[transition-state theory on optB88-vdW//r²SCAN+rVV10] amorphous SiO2 with 4.1 OH per nm², reaction Ru(tmm)(CO)3 → Ru(tmm)(CO)2* + CO (Ru(tmm)(CO)3 = tricarbonyl(trimethylenemethane)ruthenium) at a full inhibitor layer of methanesulfonic acid (bound by MeSO3H + OH* → CH3SO3* + H2O; 3.4 per nm²), less one molecule per cell,, 1.45 nm² cell, gas at 10 Pa (remark: not checked against measurements; one patch of a glass that a learned potential made; the slab has a lower form; with estimated vibrations): Ea(from adsorbed state, 250 °C) in the Arrhenius rate law = 1.82 eV, log10(k/s⁻¹) from the adsorbed state at 250 °C = -5.6, log10 of the reactive uptake coefficient at 250 °C = -14.3
[transition-state theory on optB88-vdW//r²SCAN+rVV10] a-Si₃N₄ slab terminated by NH₂ (4.3 nm⁻²) and NH (4.3 nm⁻²), reaction N-H* + Hf(NMe2)4 → N-Hf(NMe2)3* + HNMe2 (Hf(NMe2)4 = tetrakis(dimethylamido)hafnium) at a full inhibitor layer of dichlorodimethylsilane (bound by SiMe2Cl2 + H* → SiC2H6Cl* + HCl; 2.6 per nm²), less one molecule per cell,, at a gas pressure of 10 Pa, in a 1.16 nm² simulation cell (remark: not checked against measurements; its edge-sharing tetrahedra may be unusually reactive; one patch of a glass that a learned potential made; the slab has a lower form; with estimated vibrations): Ea(from adsorbed state, 250 °C) in the Arrhenius rate law = 0.99 eV, log10(k/s⁻¹) from the adsorbed state at 250 °C = -0.4, common logarithm of the rate coefficient for the reverse process (per second) at 250 °C = 3.5, log10 of the reactive uptake coefficient at 250 °C = -9.7
[transition-state theory on r²SCAN+rVV10] bare Ru(0001) slab, reaction HfCp(NMe2)3 → C11H22HfN3* + H* (by C-H scission; HfCp(NMe2)3 = (cyclopentadienyl)tris(dimethylamido)hafnium) at a full inhibitor layer of hexafluoroacetylacetone (enol) (bound by Hhfac → C5HO2F6* + ½ H2; 2.5 per nm²), at a gas pressure of 10 Pa, in a 1.57 nm² simulation cell (remark: not checked against measurements; an unconfirmed saddle; the inhibitors move aside, over an unknown barrier; with estimated vibrations): Ea(from adsorbed state, 250 °C) in the Arrhenius rate law = 0.47 eV, base-10 logarithm of the Arrhenius A factor for reaction from the adsorbed precursor state in s⁻¹ at 250 °C = 8.4, log10(k/s⁻¹) from the adsorbed state at 250 °C = 3.8, log10 of the reactive uptake coefficient at 250 °C = -8.3
[transition-state theory on r²SCAN+rVV10] bare W(110) slab, reaction [C2H3O2]* + WCl5 → Cl* + [C2H3O2]WCl4* at a full inhibitor layer of acetic acid (bound by AcOH → C2H3O2* + ½ H2; 7.4 per nm²), at a gas pressure of 10 Pa, in a 1.48 nm² simulation cell (remark: not checked against measurements; from a constrained structure, not a true saddle; the adsorbed precursor is ionized, so this holds only at about one per cell; with estimated vibrations): Ea(from adsorbed state, 400 °C) in the Arrhenius rate law = 4.05 eV, base-10 logarithm of the Arrhenius A factor for reaction from the adsorbed precursor state in s⁻¹ at 400 °C = 12.6, log10(k/s⁻¹) from the adsorbed state at 400 °C = -17.7